DFT results

At the EAM (force field) level, FePt₄Co₃ in P4̄m2 (+1.5% (001) biaxial strain) shows a strain-induced change in total energy of 2.529 meV per atom and a ⟨σ∥⟩ (tension positive) of 2.013 GPa.
At the PET-OMat-S (machine-learned potential) level, BaSrTi₂O₆ in P4/mmm (uniaxial strain ε = +1.5% along [001]) shows a strain-induced change in total energy of 2.009 meV per atom and an applied uniaxial stress (σ > 0 for tension) of 3.329 GPa.
At the PET-OMat-S (machine-learned potential) level, InGaN2 in Cm (-0.8% uniaxial strain along [100]) shows a strain-induced change in total energy of 0.541 meV per atom and an applied uniaxial stress (σ > 0 for tension) of -1.561 GPa.
According to MACE-MPA-0 (machine-learned potential), Mg₂HgIn₂Pb in Pm (-3% (010) biaxial strain) has a strain-induced change in total energy of 4.259 meV per atom and a ⟨σ∥⟩ (tension positive) of -0.857 GPa.